{"compound": "dissociative ionization of gas-phase SbCl2I by electron impact to give SbCl2⁺ + I + 2e⁻", "method": "r2SCAN-D4//ωB97X-D3(BJ)", "remark": "not checked against measurements", "reaction threshold energy from thermochemistry at 0 K [eV]": 10.50}
{"compound": "HEtCp molecule adsorbed on the (111) surface of nickel", "system": "EtCpH: 1-ethylcyclopentadiene", "method": "detailed balance with unit sticking on rev-vdW-DF2", "remark": "this method missed its lab check on binding energies", "log10 of the rate constant for desorption in s⁻¹ at 200 °C": -0.6, "log10 of the rate constant for desorption in s⁻¹ at 300 °C": 2.7, "log10 of the rate constant for desorption in s⁻¹ at 400 °C": 4.9}
{"compound": "amorphous In-Ga-Zn-O (In:Ga:Zn = 10:1:1)", "system": "Ga atom (bonded to 4 O; 3.67 Å from the defect) at an O vacancy holding one H (charge +1; as H on metal; the missing O was bonded to 3 In; nearest metals In at 1.8 Å, In at 2.2 Å, In at 2.3 Å, In at 3.2 Å and In at 3.6 Å)", "method": "r²SCAN", "remark": "such values missed their lab check; a learned potential made the glass", "⁷¹Ga C_Q [MHz]": -11.0, "EFG asymmetry parameter η": 0.47}
{"compound": "an isolated pair of neutral Al and Co atoms", "system": "lowest electronic state found, classical scattering by the repulsive part of the potential, by centre-of-mass energy", "method": "scalar-relativistic PBE0", "remark": "not checked against measurements", "σ_m at 100 eV [Å²]": 2.82, "σ_m at 300 eV [Å²]": 1.69, "σ_m at 1000 eV [Å²]": 0.810, "σ_m at 3000 eV [Å²]": 0.371}
{"compound": "gaseous TeBr3", "system": "name: tellurium tribromide", "method": "B2GP-PLYP-D3(BJ)//ωB97X-D3(BJ)", "remark": "not checked against measurements", "vertical ionisation energy (VIE) [eV]": 8.63, "first adiabatic ionization energy [eV]": 7.55, "EA_vert [eV]": 2.95, "AEA [eV]": 3.77, "vertical detachment energy of the anion [eV]": 3.87}
{"compound": "the third transition state in the aqueous cleavage of the Ge-O bond of Ge(OH)2F-OSiH3 (a cluster model of SiGe's oxide) by F⁻", "system": "3 further explicit waters, etchant at 1 mol/L, associative path; at this point: 2 H transfers", "method": "B3LYP-D4/C-PCM", "d(Ge–O) for the bond to the leaving group [angstrom]": 1.992, "absolute value of the imaginary frequency [cm⁻¹]": 599}
{"compound": "the reactant complex of the gas-phase reaction WCl5 + cyclo[CH2SiH2CH2SiH2] → W(CH2SiH2CH2SiH2Cl)Cl4", "system": "doublet; second reactant: a molecular model of a carbosilane ring of two Si; surface modeled: a low-k organosilicate", "method": "PW6B95-D3(BJ)//ωB97X-D3(BJ)", "remark": "not checked against measurements; strong spin-orbit coupling is left out", "enthalpy change from the free reactants at 298 K [kJ/mol]": -41.4}
{"compound": "fluorinated monoclinic ZrO2(-111), with 18.0 F per nm²", "system": "ligand transfer F* + Sn(acac)2 → acac* + SnF(acac), which hands acac to a top Zr atom (originally bonded to 5 F and 3 O), 1.33 nm² cell", "method": "r2SCAN+rVV10", "remark": "not checked against measurements; the starting site has a lower form; the surface is metastable, as it has a lower form", "E_ads of the reactant prior to reaction (more negative = stronger binding) [eV]": -0.78, "ΔE (separated reactants → separated products) [eV]": -0.68, "E(adsorbed products) − E(separated reactants) [eV]": -1.85, "desorption energy of the volatile product [eV]": 1.16}
{"compound": "baddeleyite-type HfO2", "system": "N–H defect pair (N_O–H_i), charge +1, spin 1/2, on the O site with 3 Hf at a mean 2.08 Å, about C1 symmetry, nucleus: Hf with 6 O at 2.05 to 2.24 Å and 1 N at 2.17 Å, 2.17 Å from the atom with the most spin", "method": "r2SCAN on HSE06 geometries", "remark": "this charge is never the stable one; the isotropic part lacks core polarization", "Hf-177 isotropic HFCC [MHz]": -18.2, "¹⁷⁷Hf dipolar HFC A_dip (A∥ = A_iso + 2A_dip) [MHz]": 0.38}
{"compound": "Rh", "space_group": "No. 225", "system": "substitutional Ni on the Rh site at the maximum of the generalized stacking fault energy (GSFE) curve for 1/6[11-2] slip on the (111) plane", "method": "r²SCAN", "local magnetic moment on Ni in the site adjacent to the fault plane [Bohr magnetons]": 0.74, "magnetic moment of the nickel atom at a site remote from the fault plane [Bohr magnetons]": 0.85}
{"compound": "amorphous In-Ga-Zn-O (In:Ga:Zn = 4:2:3)", "system": "Ga atom (neighbours O at 1.81, 1.84, 1.85 and 1.93 Å; nearest metal Ga at 3.15 Å; 3.72 Å from the defect) at interstitial H (charge +1; as a hydroxyl; nearest metals Ga at 2.3 Å, Zn at 2.4 Å, Ga at 2.8 Å, In at 3.1 Å and Zn at 3.2 Å)", "method": "r²SCAN", "remark": "not checked against measurements; a learned potential made the glass; without the cell's charged background, about 0.2 eV higher per unit of positive charge; with the core hole its sign may differ", "Ga 1s XPS binding energy shift (initial-state approximation) referenced to the mean of all Ga sites in the defect-free film [eV]": 0.35, "initial-state contribution to the Ga 1s binding energy shift, referenced to the same atom with no defect present [eV]": 0.25}
{"compound": "BaNb7O9", "space_group": "No. 123", "system": "r2SCAN-optimized geometry", "method": "LAK + Boltzmann transport with a constant relaxation time", "remark": "the same calculation in r2SCAN missed its lab check on Hall coefficients for a constant mean free path; so anisotropic that a polycrystal's value can lie far from the mean", "ordinary low-field Hall coefficient R_H for B ∥ a at 295 K (negative for electrons) [×10⁻¹⁰ m³/C]": -1.48, "ordinary weak-field Hall coefficient at 295 K with the field along the c axis (negative for electron-like carriers) [×10⁻¹⁰ m³/C]": -2.85, "directional mean of the ordinary Hall coefficient for ω_cτ ≪ 1 at 295 K (R_H < 0 for electrons) [×10⁻¹⁰ m³/C]": -1.93}
{"compound": "α-quartz SiO2(0001) with 9.7 geminal silanols per nm²", "system": "etch step (*O)2Si(OH)2 + HI(g) → (*O)2SiI(OH) + H2O(g) (HI replacing OH), 1.44 nm² cell", "method": "r2SCAN+rVV10", "remark": "the saddle covers only a later part of the step", "ΔE_ZPE for the barrier measured from the adsorbed state [eV]": 0.13, "ZPE correction to the transition-state energy (vs. separated reactants) [eV]": 0.16}
{"compound": "amorphous Ga-Zn oxide (Ga:Zn = 1:1)", "system": "Ga atom (neighbours O at 1.77, 1.80 and 1.81 Å; nearest metal Zn at 2.93 Å; 2.48 Å from the defect) at an O vacancy (charge +2; the missing O was bonded to 1 Ga and 3 Zn; nearest metals Ga at 2.5 Å, Zn at 2.6 Å, Zn at 2.7 Å, Zn at 2.8 Å and Ga at 3.6 Å)", "method": "HSE06 ΔSCF on r2SCAN geometries", "remark": "not checked against measurements; a learned potential made the glass; includes a lasting rearrangement of the glass; without the cell's charged background, about 0.2 eV higher per unit of positive charge", "Ga 2p core-level binding energy shift relative to the Ga average in the defect-free film [eV]": 1.11}
{"compound": "a-InGaZnO4 cooled at a rate of 3 × 10¹² K/s", "system": "Zn atom (bonded to 4 O; 3.85 Å from the defect) at an O vacancy holding one H (charge +1; as H on metal; the missing O was bonded to 2 In and 1 Ga; nearest metals Ga at 1.8 Å, In at 2.0 Å, In at 2.4 Å, Zn at 3.2 Å and Zn at 3.3 Å)", "method": "LAK on r2SCAN geometries", "remark": "such values missed their lab check; a learned potential made the glass", "⁶⁷Zn quadrupolar coupling constant C_Q [MHz]": -9.8}
{"compound": "OH- and H-passivated Si(100)-2×1 (one of each per dimer, OH lining one side of the row and H the other)", "system": "surface Si atom (bonded to H and 2 Si, and to C of the adsorbate; 1.4 Å below the adsorbate-free surface's top heavy atom) beside reacted CO2 (inserted into a surface Si-Si bond), adsorption density 0.85 nm⁻²", "method": "r2SCAN+rVV10", "remark": "other products may be lower", "Si-H bond distance [angstrom]": 1.49, "min. Si-Si bond distance [angstrom]": 2.35, "max. Si-Si bond distance [angstrom]": 2.37, "substrate–adsorbate bond distance d(Si–C) [angstrom]": 1.93}